DFT results

Calculations on the etch step (*O)2SiF2 + HCl(g) + H2O(g) → (*O)SiClF2 + *OH + H2O(g) (HCl breaking the Si-O back bond, with H2O as the proton's relay) on α-quartz SiO₂(0001) surface with 9.7 geminal OH groups per nm² (cell area 1.44 nm²) with rev-vdW-DF2//r²SCAN+rVV10 (remark: r2SCAN+rVV10 missed its lab check on barriers; a higher saddle may lie on the way; the saddle covers only a later part of the step; the saddle covers only part of the step) yield a reverse barrier (from the adsorbed products) of 0.46 eV. Calculations on the reaction AsH2* + H* → AsH* + H2(g) (elimination from an adsorbed fragment; the group's H leaves with the other site's H) at neighbouring atoms of two dimers in one row (Si-AsH2 and Si-H) on otherwise H-covered Si(001)-2×1 (2.36 nm² cell) with HSE06-D3(BJ)//r²SCAN+rVV10 (remark: not checked against measurements; a spin crossing wasn't calculated; its electronic state is in doubt; the path's product lies well above the lowest; the saddle may be that of another motion) yield a reverse barrier (from the adsorbed products) of 0.04 eV.